Computed values

compound & space group & case & functional & remark & result & measured \\
\hline
Ti3SnO8 & Immm & - & r²SCAN+rVV10 & - & calculated energy gap 2.21 eV & - \\
NiBiSe & P2$_{1}$3 & - & r²SCAN+rVV10 & the magnetic order is undecided & max. atomic moment 0.12 μ_B; μ_0M_s 0.02 T; magnitude of the spin polarization at the Fermi level 31 %; energy by which FM order is favored over the best competing order 0.0 meV per magnetic atom & - \\
pyrite-type ZnO$_{2}$ & - & - & HSE06 hybrid DFT & - & formation enthalpy -0.78 eV atom⁻¹ & formation enthalpy -300 kJ/mol \\
MgAg$_{2}$GeTe$_{4}$ & I$\bar{4}$ & temperature: 900, carriers: electrons, doping: 19 & r²SCAN's bands with HSE06's correction to the gap (with spin-orbit coupling) & - & bandgap calculated with spin–orbit coupling (SOC) 0.92 eV & - \\